DFT results

When the reaction CH3NC(CH3)NCH* + O* → CH3NC(CH3)NC* + OH* on Ru(10-15) is calculated with optB88-vdW//rev-vdW-DF2 (remark: the same calculation in rev-vdW-DF2 missed its lab check), the transition-state energy relative to the separately adsorbed reactants is 1.32 eV. We ran RPBE on r2SCAN geometries on Sn in solid solution in AlRu (space group Pm-3m) (chemical-potential range limited by precipitation of the pure elements or by vacancies forming spontaneously, without other compounds as competing phases) (remark: the same calculation in r2SCAN missed its lab check; this route is in doubt) and found that its activation energy for Al-vacancy-mediated diffusion at equilibrium under Ru-rich conditions, referenced to the most stable site is 5.01 eV and its equilibrium activation energy for diffusion by the Al vacancy mechanism, relative to its most stable site (Al-rich limit) is 7.58 eV. When one N atom replacing one O atom in amorphous In-Ga-Zn oxide (In:Ga:Zn atomic ratio 2:2:1) (fourfold O site in the pristine host with Zn at 1.91 Å and In at 2.14, 2.18 and 2.25 Å, EF = EC, ½N2 and ½O2 as references) is calculated with DD-PBE0 (remark: a learned potential made the glass; not checked against measurements, and a related check on crystals missed; one site in one model), the defect formation energy, q = +1 is 6.29 eV and the defect formation energy, q = -1 is 4.03 eV. When MoCl5(g) + 5/3 (CH3)3CNH2(g) = Mo(s) + 5/3 CH3C(CH2)CH3(g) + 5/6 N2(g) + 5 HCl(g) is calculated with ωB97M-V with measured sublimation enthalpies (remark: this method missed its lab check), the reaction enthalpy at 298 K is 0.91 eV. When the ligand transfer O* + MoF6 → O-MoF5* + F*, which hands F to a top Hf atom (originally bonded to 6 O) on unmodified (-111) face of monoclinic-phase HfO2 (1.31 nm² supercell) is calculated with RPBE//r2SCAN+rVV10 (remark: not checked against measurements; a higher saddle may lie on the way), the activation energy from the adsorbed state is 0.22 eV, the ETS − E_separated reactants is -0.72 eV and the Eb,rev is 0.57 eV. We ran LAK on r2SCAN geometries on an O atom (bonded to 2 In and 2 Zn; 3.20 Å from the defect) at an O vacancy (charge +2; the missing O was bonded to 2 In and 1 Zn; nearest metals In at 2.3 Å, Zn at 2.3 Å, In at 2.7 Å, Zn at 2.8 Å and Zn at 2.9 Å) in amorphous In-Zn oxide (In:Zn = 1:3) (remark: such values missed their lab check; a learned potential made the glass) and found that its NQCC C_Q for ¹⁷O is 1.95 MHz. When isobutane adsorbed on α-cristobalite SiO2(101) with 4.9 single silanols per nm² (coverage 0.61 per nm², intact) is calculated with r2SCAN+rVV10, the smallest interatomic distance between non-bonded adsorbate H and surface H atoms is 2.15 Å. When the gas-phase DEA reaction InCl3 + e⁻ → InCl2⁻ + Cl is calculated with CCSD(T)//ωB97X-D3(BJ) (remark: not checked against measurements), the Eth (thermochemical, 0 K) is 0.32 eV. When the gas-phase dissociative ionization e⁻ + PH(NMe2) → PH⁺ + NMe2 + 2 e⁻ is calculated with PBE0-D3(BJ)//ωB97X-D3(BJ) (remark: not checked against measurements), the Eth (thermochemical, 0 K) is 13.13 eV. We ran ωB97M-V//ωB97X-D3(BJ) on the reaction AlOF2⁺(g) → AlF2⁺(g) + O(g) (remark: not checked against measurements) and found that its energy change on dissociation at 0 K is 1.17 eV. When the gas-phase dissociation ZnCl(dmae)⁺ (rearranged) → ZnCl⁺ + dmae (dmae: 2-dimethylaminoethoxo) is calculated with ωB97M-V//ωB97X-D3(BJ) (remark: not checked against measurements), the energy change on dissociation at 0 K is 4.88 eV. We ran r2SCAN+rVV10 on a neutral Ge atom on Si's site in clean Si(001)-(2×1) surface with As as the topmost atomic layer (2.36 nm² supercell) (remark: this method missed its lab check) and found that its energy of the atom in the second layer relative to the ninth layer is -0.01 eV, its third-layer segregation energy between the dimer rows, referenced to the ninth layer, negative if favourable is -0.05 eV, its E(layer 3, under a dimer row) − E(layer 9) is 0.06 eV, its fourth-layer segregation energy between the dimer rows, referenced to the ninth layer, negative if favourable is -0.05 eV, its energy change on moving the atom from the ninth to the fourth layer, beneath a dimer row is 0.04 eV and its E_seg(9→6), negative = favourable is 0.00 eV. When the reaction N2H4* → 2 NH2* on Rh(111) precovered with 2.0 CH2CHCH2 per nm² (1.01 nm² cell) is calculated with harmonic transition-state theory on optB88-vdW//rev-vdW-DF2 (remark: the same calculation in rev-vdW-DF2 missed its lab check on clean surfaces' barriers), the log10 of the rate constant of the forward reaction in s⁻¹ at 200 °C is 9.7, the log10 of the rate constant of the forward reaction in s⁻¹ at 300 °C is 10.1, the log10 of the rate constant of the forward reaction in s⁻¹ at 400 °C is 10.5 and the lg(k_rev/s⁻¹) at 300 °C, site-normalised, unit coverages is -2.2. We ran optB88-vdW//r2SCAN+rVV10 on the reaction [C4H10O3P]H* + MoO2Cl2 → [C4H10O3P]MoOCl2(OH)* at a full inhibitor layer of butylphosphonic acid (bound by BuPO3H2 + OH* → PC4H10O3* + H2O; 4.5 per nm²), less one molecule per cell, on hydroxylated monoclinic ZrO2 (-111) surface with a bridging OH density of 4.5 nm⁻² (surface cell area 1.33 nm²) (remark: not checked against measurements; an unconfirmed saddle; the reference layer relaxed to a lower form) and found that its energy of the transition state with respect to the separated reactants is 0.53 eV and its activation barrier from the adsorbed state is 1.29 eV. When interstitial F in amorphous In-Ga oxide (In:Ga = 1:2) (at a site where it rests at charge -1 as a fluoride ion, with F bonded to Ga at 1.87 Å, Ga at 2.00 Å, Fermi level at the conduction band minimum, against ½F2) is calculated with DD-PBE0 (remark: a learned potential made the glass; not checked against measurements; one site in one model), the defect formation energy, q = -1 is -3.07 eV. When the complex formed by oxygen substituting for nitrogen and phosphorus substituting for silicon in β-Si3N4 (charge +1, spin 1/2, on the N site with 3 Si at a mean 1.73 Å, about Cs symmetry, nucleus: Si with 4 N at 1.70 to 1.78 Å, 2.89 Å from the atom with the most spin, mean of 2 alike) is calculated with r2SCAN on HSE06 geometries (remark: this charge is never the stable one; the isotropic part lacks core polarization), the ²⁹Si isotropic hyperfine coupling constant is 3.63 MHz and the anisotropic part b of the silicon-29 hyperfine interaction (where A∥ = a + 2b) is -0.49 MHz. We ran r2SCAN on slip by 1/3[11-20] on the (0001) plane in AlTi2C (space group P6_3/mmc) (interplanar spacing 2.28 Å at the slip plane) and found that its length of the slip vector, b is 3.055 Å. When the gas-phase dissociative electron attachment e⁻ + ZrMeCl → ZrMe + Cl⁻ is calculated with ωB97M-V//ωB97X-D3(BJ) (remark: not checked against measurements; a ground state's spin is unsure), the Eth (thermochemical, 0 K) is 1.57 eV. We ran PBE0-D3(BJ) on the gas-phase reaction Al(C2H5)2I → Al(C2H5) + CH3CH2I (remark: not checked against measurements) and found that its molar reaction enthalpy at 298 K is 304.7 kJ/mol and its reaction entropy at 298 K and 1 bar is 163 J/(mol K). We ran r2SCAN with a full core hole on an O atom (of a hydroxyl; neighbours In at 2.14 Å (which has 6 O), Zn at 2.21 Å (6 O); H at 0.981 Å; 0.98 Å from the defect) at interstitial H (charge +1; as a hydroxyl; nearest metals Zn at 2.5 Å, Zn at 2.5 Å, In at 2.6 Å, In at 2.8 Å and In at 3.1 Å) in amorphous InGaZnO4 (remark: such values missed their lab check; a learned potential made the glass; includes a lasting rearrangement of the glass) and found that its O K-edge XAS onset shift vs. the same atom in the defect-free structure is 1.10 eV and its O K-edge XAS centroid shift vs. the same atom in the defect-free structure is 0.67 eV. When an ordered monolayer of the thiol C8H18S (R-SH → RS* + H*, R = octyl, H* on a surface anion) on bare (111)-oriented Cu2O surface (molecules packed at 4.84 per nm², 3 to a cell) is calculated with rev-vdW-DF2 (remark: this kind of calculation missed its lab check; such changes were mostly too negative; a non-stoichiometric surface may be more stable; the molecules pull a cation off the surface, and may etch it), the work function shift ΔΦ on coating (vacuum-level step, excluding band bending) is -1.58 eV. We ran transition-state theory on HSE06-D3(BJ)//r2SCAN+rVV10 on MoO2Cl2 adsorbed on a full inhibitor layer of ethanol (bound by EtOH + OH* → C2H5O* + H2O; 3.4 per nm²) on a-WO3 surface (4.1 OH nm⁻²) representing the native oxide of tungsten (1.46 nm² surface unit cell, gas-phase pressure of 10 Pa) (remark: not checked against measurements; one patch of a glass that a learned potential made; with estimated vibrations) and found that its log10 of the equilibrium fractional coverage by the intact molecule at 400 °C, ignoring reactions is -6.6. We ran r2SCAN on r2SCAN+rVV10 geometries on a Cl atom (bonded to Mo, and to 3 W of the surface; one of 2 alike) of intact adsorbed MoCl5 on bare W(110) (coverage 0.88 per nm²) (remark: may be in another magnetic state; at best metastable, as a reacted form is lower) and found that its Q_Bader of Cl (ground state) is -0.61 e, its Bader atomic charge q(Cl) in the core-hole final state, hole charge counted is -0.10 e and its Bader electron gain ΔN of the adsorbate in response to core ionization (overestimates the transferred charge) is 0.63. We ran PBEsol on Ru_5 cluster on the clean Ti-terminated TiN(111) surface (lowest-energy 3D or upright configuration) (remark: the slab's magnetism may be an artefact; the heaped form may be barely stable, or a saddle) and found that its shortest Ru-Ru distance in the cluster is 2.23 Å, its d_min to surface Ti is 2.47 Å, its Q_Bader of the cluster is -2.39 e, its net spin magnetization of the cluster by Hirshfeld partitioning is 1.2 μB and its E_adh (vs. isolated cluster at its as-adsorbed geometry, positive if bound) is 12.56 eV.